Simulation summary

* RbCu2HfCl8 (No. 2): HSE06 calculated direct band gap 1.08 eV, calculated electronic band gap Eg with SOC included 1.08 eV
* RbSrNbS4 (P21/m): r2SCAN+rVV10 Sr quadrupolar coupling constant CQ (absolute value) 29.2 MHz, highest nuclear quadrupole resonance frequency of strontium 4.76 MHz, EFG Vzz (Nb) -4.06 ×10²¹ V/m², EFG asymmetry parameter η at the Nb site 0.58, Nb quadrupolar coupling constant CQ (absolute value) 31.4 MHz, highest nuclear quadrupole resonance frequency of niobium 5.09 MHz